{"compound": "In2NiAg2Cu7", "space_group": "Pmm2", "method": "LDA", "formation energy [eV per atom]": 0.07}
{"compound": "yttrium scandium indium nitride YScIn2N4", "space_group": "P2/m", "method": "MACE-MPA-0 (machine-learned potential)", "formation energy [eV per atom]": -0.76}
{"compound": "Ge2BiGa3S8", "space_group": "C222", "method": "PBE", "formation energy [eV per atom]": -0.26}
{"compound": "ZnCdO2", "space_group": "P4/mmm", "method": "LDA", "remark": "doubtful: it includes the strain energy of another functional's geometry", "formation energy [eV per atom]": -1.43}
{"compound": "Mn2SeTe", "space_group": "P-6m2", "method": "SevenNet-l3i5 (machine-learned potential)", "formation energy [eV per atom]": -0.24}
{"compound": "ordered HgSe0.5Te0.5", "space_group": "C2/m", "method": "PET-OMat-S (machine-learned potential)", "remark": "doubtful: it includes the strain energy of another functional's geometry", "formation energy [eV per atom]": 0.03}
{"compound": "ordered Ta0.5Nb0.5STe", "system": "sheet", "method": "MACE-MPA-0 (machine-learned potential)", "formation energy [eV per atom]": -0.73}
{"compound": "ordered RuGe0.75Si0.25", "space_group": "R3", "method": "PET-MAD-S 1.6 (machine-learned potential)", "formation energy [eV per atom]": -0.35}
{"compound": "silver cobalt bismuth oxide AgCo2BiO4", "space_group": "P4/nmm", "method": "PBE+U", "formation energy [eV per atom]": -1.09}
{"compound": "Au2ZnHfS4", "space_group": "I-42m", "method": "BLYP", "remark": "doubtful: it includes the strain energy of another functional's geometry", "formation energy [eV per atom]": -0.64}
{"compound": "ordered ZnS0.5Se0.5", "space_group": "R3m", "method": "PET-OMAD-S (machine-learned potential)", "formation energy [eV per atom]": -0.74}
{"compound": "cadmium cobalt oxide CdCo3O4", "space_group": "P3m1", "method": "r2SCAN", "remark": "doubtful: it includes the strain energy of another functional's geometry", "formation energy [eV per atom]": -1.08}